crystal & symmetry & system & method & remark & result \\
\hline
amorphous form of InGaZnO4 & - & Zn atom (bonded to 4 O; 3.88 Å from the defect) (the lower in coupling of 2 such) at an O vacancy holding one H (charge -1; as H on metal; the missing O was bonded to 1 In and 3 Ga; nearest metals Ga at 2.0 Å, Ga at 2.2 Å, Ga at 2.5 Å, In at 2.5 Å and In at 2.9 Å) & LAK on r2SCAN geometries & such values missed their lab check; a learned potential made the glass; metals trap two of the electrons, and in HSE06 such forms are almost never as stable as charge +1 & ⁶⁷Zn NQCC (C_Q) -10.9 MHz \\
cyclo[C(CHCH)CCHCHCH]* → cyclo[C(CHC)CCHCHCH]* + H* on Rh(211) & - & - & r2SCAN+rVV10//rev-vdW-DF2 & not checked against measurements; the slab's lower magnetic state isn't used & ΔrE for separately adsorbed species -0.16 eV \\
dissociation of adsorbed SiH4 into adsorbed SiH3 and H on (CH3)3CN-precovered Mo(110) (1.7 (CH3)3CN per nm²) & - & A = 1.75 nm² & harmonic transition-state theory on optB88-vdW//rev-vdW-DF2 & the same calculation in rev-vdW-DF2 missed its lab check on clean surfaces' barriers; no saddle was found on the path & decadic logarithm of the reactive sticking coefficient at 300 °C in the absence of blocking by the layer 0.0 \\
Ge–Si bond oxidation by aqueous HO2⁻ in the Ge(OSiH3)3-SiH3 cluster model of native-oxide-covered SiGe & - & 3 additional explicit water molecules, 1 M etchant, stepwise oxidation & r2SCAN-D4/SMD//B3LYP-D4 & this method missed its lab check & free energy of the pre-reaction complex with respect to the isolated reactants at 25 °C 19.6 kJ/mol; ΔG(INT1, adduct) at 25 °C relative to separated reactants -16.3 kJ/mol; Gibbs energy of the second transition state relative to the separated reactants (Si-O forms and Ge-O breaks, 25 °C) 11.0 kJ/mol; Gibbs energy of the second intermediate relative to the separated reactants (with the bond whole, 25 °C) -4.6 kJ/mol; Gibbs energy of the third intermediate relative to the separated reactants (with the bond broken and nothing in its place, 25 °C) -66.1 kJ/mol; Gibbs energy of the fourth transition state relative to the separated reactants (Ge-O forms and O-O breaks, 25 °C) -55.1 kJ/mol \\
L12 ScPt3 & Pm-3m & r2SCAN-relaxed structure & HSE & - & specific Sharvin conductance, (001) plane 0.687 ×10¹⁵ S/m²; specific Sharvin conductance, (110) plane 0.705 ×10¹⁵ S/m²; specific Sharvin conductance, (111) plane 0.739 ×10¹⁵ S/m² \\
β-Si3N4(0001) with 6.0 NH2 and 6.0 NH per nm² & - & etch step (*N)2(*NH)SiF + H2O(g) → (*N)2SiF(OH)···*NH2 (H2O adding across the Si-N back bond (to *NH); biaxially strained by +2%), 1.56 nm² cell & HSE06-D3(BJ)//r2SCAN+rVV10 with a ωB97M-V cluster correction & r2SCAN+rVV10 missed its lab check on barriers & activation barrier relative to the adsorbed reactants 1.71 eV; E(TS) − E(separated reactants) 1.30 eV; reverse activation energy 0.71 eV \\
a regular Si-O bond near the interface of amorphous La2O3 on amorphous SiO2 & - & 2.7 Å into the amorphous SiO2 from interface 1, total charge 0, reaction: Si-O + a free H atom → Si• + H-O & r2SCAN+rVV10 & one path at one site in one model; an end point may not be fully relaxed; may include a change elsewhere in the stack; the path dips below its start; not checked against measurements & energy of the initial state relative to the neutral site alone and a free H atom 0.00 eV \\
MoOCl4 on Si(100)-(2×1) with each dimer atom capped by a single H & - & non-dissociative adsorption, θ = 0.85 nm⁻² & r2SCAN+rVV10 & partly dissociated, with a bond stretched by over 18%; at best metastable, as a reacted form is lower in r2SCAN+rVV10; a bond of the surface opens & energy cost of deforming the surface to its adsorbed geometry 2.42 eV; E_def(adsorbate) 2.24 eV; adsorbate-surface interaction energy E_int at the adsorbed geometry -5.94 eV; adsorption energy contribution from nonlocal vdW correlation -0.35 eV; ΔZPE of adsorption 0.01 eV; highest adsorbate harmonic frequency 793 cm^-1 \\
amorphous In-Ga oxide (In:Ga = 1:1) & - & O atom (bonded to 2 In and 2 Ga; 3.01 Å from the defect) at an O vacancy holding one H (charge +1; as H on metal; the missing O was bonded to 4 In; nearest metals In at 2.2 Å, In at 2.3 Å, In at 2.4 Å, In at 2.5 Å and In at 3.7 Å) & LAK on r2SCAN geometries & such values missed their lab check; a learned potential made the glass & NQCC C_Q for ¹⁷O 2.28 MHz \\
Ga/F co-doped SrTiO3 perovskite (1 Ga replacing Ti and 1 F replacing O per 4 f.u.) & - & most stable configuration found, fully relaxed, Pm symmetry, pseudocubic a ≤ b ≤ c, clamped single-domain values at 0 K & GGA-PBEsol & the same calculation in r2SCAN+rVV10 missed its lab check; the cell is polar, so this may be a frozen ferroelectric's response; omits the quantum motion that keeps real SrTiO3 non-polar & Tr(ε_static)/3 76.2; static dielectric tensor component εaa 84.3; static εr along b 78.8; static permittivity εc 65.3 \\
bcc Mo(110) / Pmmn Cu3Al(100) junction & - & bottom-to-top order, 10:3 surface-cell match, maximum strain 1.1%, 5° twist between close-packed rows of successive crystals & r²SCAN & this method missed its lab check; an idealized interface & work of adhesion between lower Mo and upper Cu3Al 3.68 J/m^2 \\
clean Ir(111) & - & F atom (bonded to Ir of the surface; one of 2 alike) of reacted NF3 (split into FN (on Ir) and 2 × F (on Ir)), adsorbed at an areal density of 0.98/nm² & r2SCAN+rVV10 & other products may be lower & r(F_ads–Ir_surf) 1.95 Å; perpendicular height above the outermost heavy atom of the adsorbate-free substrate 2.0 Å \\
reaction Co(tmeda)Cl2* → Co(tmeda)Cl* + Cl* on Co/Si-terminated CoSi(100) & - & tmeda: tetramethylethylenediamine & harmonic transition-state theory on r2SCAN+rVV10//rev-vdW-DF2 & the same calculation in rev-vdW-DF2 missed its lab check on barriers; the energy of spin polarization is rev-vdW-DF2's; the slab's lower magnetic state isn't used & log10(kf/s⁻¹) at 200 °C 10.7; log10(kf/s⁻¹) at 300 °C 11.2; log10(kf/s⁻¹) at 400 °C 11.4 \\
gaseous SnH2(PH3) & - & name: dihydrido(phosphine)tin & ωB97X-D3(BJ) & - & stockholder (Hirshfeld) charge on Sn 0.03 e; Hirshfeld charge of each terminal hydrogen attached directly to the central tin -0.14 e; Hirshfeld partial charge on the phosphine ligand 0.25 e \\
H interstitial in amorphous In-Ga-Zn-O (In:Ga:Zn = 1:1:2) & - & S2 (162-atom structural model) & HSE06 (relaxed in HSE06) + transition-state theory with r2SCAN prefactors & a learned potential made the glass; the activation energy is too high, to judge by measurements & Ea(D) of the defect (q = +1, 100–400 °C) 1.02 eV; lg(D0 / cm² s⁻¹), charge state +1, Arrhenius fit over 100–400 °C -2.8 \\
dissociation of CH3* into CH2* and H* on the Si-terminated TiSi(210) surface (lattice parameters b < c < a) & - & - & optB88-vdW//rev-vdW-DF2 & not checked against measurements & ΔrE for separately adsorbed species 0.01 eV \\
gaseous IrH2(MeCp) & - & - & ωB97X-D3(BJ) & - & molecular dipole moment 3.43 D \\
clean W(110) & - & tetrakis(dimethylamido)molybdenum adsorbed on a full inhibitor layer of (dimethylamino)trimethylsilane (bound by SiMe3(NMe2) → SiC5H14N* + ½ H2; 2.0 per nm²), supercell area of 1.48 nm² & optB88-vdW//r2SCAN+rVV10 & not checked against measurements & ΔE_ads for the molecularly adsorbed state (negative = stable) -0.81 eV \\
ZrCuSi & Pnma & r2SCAN-relaxed structure, b < a < c & GGA-PBEsol & - & specific Sharvin conductance, (111) plane 0.368 ×10¹⁵ S/m² \\
an O vacancy near the interface of HfO2/SiO2 on Si(001) & - & 0.1 Å into the amorphous SiO2 from interface 1, the upper (001) face of Si against SiO2, at a site bonded to 2 Si & TASK & one site in one model; one charge is only metastable; the same calculation in HSE06 missed its lab check & thermodynamic transition level ε(0/-1) relative to the Si valence band maximum 3.34 eV; thermodynamic transition level ε(0/-2) relative to the Si valence band maximum 2.38 eV; thermodynamic transition level ε(-1/-2) relative to the Si valence band maximum 1.41 eV \\
amorphous In-Zn oxide (In:Zn = 1:3) & - & Zn atom (bonded to 4 O at 1.92 to 2.07 Å), defect-free, quenched sample 2 & r2SCAN with semicore states & such values missed their lab check; a learned potential made the glass & ⁶⁷Zn NQCC (C_Q) -19.4 MHz \\
3C-SiC & F-43m & La on Si's site, charge -1 & HSE & from a small supercell, whose images affect the defect strongly & lanthanum–carbon distance for the 4 closest carbon neighbors 2.27 Å; La–C bond-stretching force constant (4 nearest C neighbours) 11.5 eV/Å² \\
vacancy-compensated Sr-doped Pca2₁ ZrO2, Sr on 3.12% of cation sites and vacancies on 1.56% of O sites & - & biaxially strained (+1%) (111) film, one Zr31SrO63 special quasi-random supercell, monodomain state, direction 1 the long axis and direction 3 the polar axis, with P measured from fluorite & r2SCAN+rVV10 & - & electronic (clamped-ion) part of the piezoelectric coefficient e33 0.61 C/m2; e33, ionic part -2.07 C/m2; clamped-ion C33 404 GPa \\
product complex (PC) for the ligand exchange GeH4(g) + AlCl3(g) → GeH3Cl(g) + AlHCl2(g) & - & singlet spin state & PW6B95-D3(BJ)//ωB97X-D3(BJ) & not checked against measurements & 298 K enthalpy referenced to the isolated reactants 21.5 kJ/mol \\